* NbV2Mo [C2, no. 5]: RPA@r2SCAN (remark: doubtful: it includes the strain energy of another functional's geometry) energy of mixing ΔE_mix (reference states: V3Mo and Nb3Mo, both in space group Immm) 48.02 meV per atom